A Ga atom (bonded to 4 O; 3.21 Å from the defect) at an O vacancy holding one H (charge -1; as H on metal; the missing O was bonded to 2 In and 1 Ga; nearest metals Ga at 1.7 Å, In at 2.6 Å, Ga at 3.2 Å, Zn at 3.3 Å and In at 3.5 Å) in amorphous InGaZnO4 of low density (4.75 g/cm³) was studied in r²SCAN (remark: such values missed their lab check; a learned potential made the glass; it may ionize in a larger cell; metals trap two of the electrons, and in HSE06 such forms are almost never as stable as charge +1; the sign means little, as η is near 1), where its ⁷¹Ga NMR quadrupolar coupling parameter C_Q equals 9.1 MHz and its η (EFG) equals 0.92.